First-principles data

r2SCAN+U ΔSCF, scaled to measurement predicts that H6 Os1 Sr2 (space group Fm3̄m, #225) has an estimated energy of Ce³⁺'s lowest 4f-5d absorption of 3.11 eV.